DFT-HSE06 predicts that tetragonal Be3BO4 in P-42m, no. 111 has an energy of formation of -2.54 eV per atom.
r2SCAN+U predicts that LiFe2O3 in Pnna has a density of 4.08 g/cm³ and an energy above competing phases of 40 meV/atom.
DFT-r2SCAN gives Mn2Co4GeAs in P4/mmm an energy of formation of -0.24 eV per atom.
r2SCAN+DMFT on the frontier bands at 600 K, paramagnetic predicts that orthorhombic CsVF5 in Pnma, no. 62 (bands: r2scan, kelvin: 600) has a paramagnet's gap by DMFT on the frontier bands of 5.9 eV and a paramagnet's lasting local moment along one axis by DMFT on the frontier bands of 1 μB.